First-principles data

PoBr (space group C2/m, no. 12); DFT-HSE06; calculated least direct gap 1.14 eV; calculated band gap with spin-orbit coupling 0.67 eV; calculated least direct gap with spin-orbit coupling 0.67 eV
Ge$_2$SiF$_8$ (space group C2/m, no. 12); r2SCAN+rVV10; density 3.67 g/cm³
Ag4Mo2O9 (space group P-1); DFT-r2SCAN; energy of formation -1.18 eV/atom
CuInZrTe$_3$ (space group P2$_1$/m, no. 11); r2SCAN+rVV10; energy above hull 67 meV/atom; cohesive energy 3.99 eV/atom; density 6.40 g/cm³; formation energy with spin-orbit coupling -0.599 eV/atom
Fr2ThI6 (space group Fm-3m); r2SCAN+rVV10; field gradient Vzz (Fr) 0.00 ×10²¹ V/m²; field gradient Vzz (Th) 0.00 ×10²¹ V/m²; field gradient Vzz (I) 5.49 ×10²¹ V/m²; field gradient's asymmetry (I) 0.00; quadrupole coupling size (I) 91.4 MHz; highest NQR line (I) 27.4 MHz
C$_{15}$H$_{12}$N$_4$O$_2$ (space group P$\bar{1}$, no. 2); r2SCAN+rVV10; volume 9.7 Å³/atom
NH$_4$RbBr$_2$ (space group I4$_1$/amd, no. 141); DFT-r2SCAN; electrons per atom (filled shells, Rb 4p) 6.0; band centre from the valence band top (filled shells, Rb 4p) -8.77 eV; electrons per atom (filled shells, N 2p) 4.2; band centre from the valence band top (filled shells, N 2p) -7.82 eV; electrons per atom (filled shells, H 1s) 0.5; band centre from the valence band top (filled shells, H 1s) -7.82 eV
LaPtAl$_6$ (space group P4/mmm, no. 123); DFT-r2SCAN; elastic constant (C11) 184 GPa; elastic constant (C12) 36.9 GPa; elastic constant (C13) 65.2 GPa; elastic constant (C33) 161 GPa; elastic constant (C44) 61.4 GPa; elastic constant (C66) 46.3 GPa
Sc$_2$ZrRh$_3$ (space group Cmmm, no. 65); DFT-r2SCAN; quadrupole coupling size (Zr) 3.22 MHz; highest NQR line (Zr) 0.960 MHz
Ti$_4$SiN$_2$S (space group P$\bar{6}$m2, no. 187); DFT-r2SCAN; nearest neighbours (Ti–N) 2.10 Å; nearest neighbours (Ti–S) 2.48 Å; nearest neighbours (Ti–Si) 2.66 Å
HfMn$_{12}$ (space group C2, no. 5); DFT-r2SCAN; states at Fermi level with spin-orbit coupling 0.54 per eV per atom; cohesive energy with spin-orbit coupling 3.42 eV/atom
Li$_8$Pr$_7$Ge$_{10}$ (space group Cmmm, no. 65); DFT-r2SCAN; electrons per atom (filled shells, Pr 5d) 2.2; band centre from the Fermi level (filled shells, Pr 5d) -1.93 eV; electrons per atom (filled shells, Ge 4s) 1.4; band centre from the Fermi level (filled shells, Ge 4s) -8.05 eV; electrons per atom (filled shells, Ge 4p) 3.2; band centre from the Fermi level (filled shells, Ge 4p) -1.91 eV